Computed values

* BiO5Ti2 (space group C2/m): r2SCAN+U+rVV10 calculated E_gap 1.24 eV
* CoLaSi2(001) surface (space group Cmcm): r2SCAN meta-GGA γ_surf 1.31 J/m2
* GaSi3 (space group C2/m): r2SCAN meta-GGA E_f 0.03 eV/atom
* Fe22Ni7O40 (space group P2): r2SCAN+U volume 10.6 A^3/atom
* MgNb2O4 (space group P-31m): r2SCAN meta-GGA E_f -2.73 eV/atom
* InHfSbS5 (space group P21/m): r2SCAN meta-GGA magnetization M 0.00 μB/atom
* FeScGeSe5 (space group P-1): r2SCAN+rVV10 density ρ 5.04 g/cc, energy relative to the most stable decomposition products 72 meV per atom, atomisation energy per atom 4.11 eV/atom, DOS at E_F 0.12 per eV per atom
* AlMoNd2O6(111) surface (space group P2_1/c): r2SCAN meta-GGA γ_surf 1.46 J/m2
* AsHfLaO6 (space group C2/c): r2SCAN+rVV10 volume 12.5 A^3/atom
* Be7O11Si2 (space group Pna2_1): HSE06 hybrid DFT calculated minimum direct band gap 8.29 eV
* GaO6Sb3 (space group P2_1/c), ISPIN = 1: r2SCAN+U+rVV10 calculated E_gap 2.29 eV
* Hg2K2O4 (space group Cmmm): G0W0@r2SCAN minimum direct band gap E_g (G0W0 on r2SCAN) 1.64 eV, smallest vertical gap minus band gap by single-shot GW on r2SCAN orbitals 0.00 eV
* As2Br2MgSn3 (space group P-3m1): PET-MAD, harmonic, on a structure that the potential relaxed and DFT didn't wavenumber of the lowest-lying q = 0 optical phonon computed with an ML potential (negative for an unstable mode) 3 cm^-1, MLIP highest zone-center phonon frequency without the non-analytical correction 316 cm^-1, lowest phonon frequency at cell-doubling wavevectors from a machine-learning potential (negative if imaginary) 1 cm^-1, wavenumber of the largest imaginary mode from a machine-learned force field (written as negative, 0 if absent) 0 cm^-1, highest phonon frequency from a machine-learned interatomic potential 316 cm^-1, MLIP-predicted mean phonon wavenumber 116 cm^-1
* Ti2VFe (space group Fm-3m): DFT (PBEsol) volume 13.6 A^3/atom
* RbCuMnSe2 (space group I-4m2): HSE06 hybrid DFT calculated E_gap 2.55 eV
* La4LiMoO12Re2(1-11) surface (space group P-1): r2SCAN meta-GGA (remark: may be polar) γ_surf 1.36 J/m2
* AlRe2Ta (space group Fm-3m): r2SCAN meta-GGA magnetization M 0.00 μB/atom
* Sb3Sr3V (space group Pnma): r2SCAN meta-GGA density ρ 4.76 g/cc, energy relative to the most stable decomposition products 87 meV per atom, atomisation energy per atom 3.48 eV/atom, DOS at E_F 0.35 per eV per atom
* BaCo4Pt2 (space group P4_2/mnm): r2SCAN meta-GGA magnetization M 1.21 μB/atom
* NSr (space group C2/m): HSE06 hybrid DFT calculated minimum direct band gap 1.12 eV
* VCuSi2 (space group Pmma): r2SCAN meta-GGA E_f -0.26 eV/atom
* GdI5La2RuSc (space group P1): r2SCAN meta-GGA density ρ 5.52 g/cc, energy relative to the most stable decomposition products 69 meV per atom, atomisation energy per atom 4.14 eV/atom
* Hf2VMn3 (space group P63/mmc): r2SCAN+rVV10 magnetization M 0.59 μB/atom
* CsIn4Bi3 (space group R-3c): r2SCAN+rVV10 magnetization M 0.00 μB/atom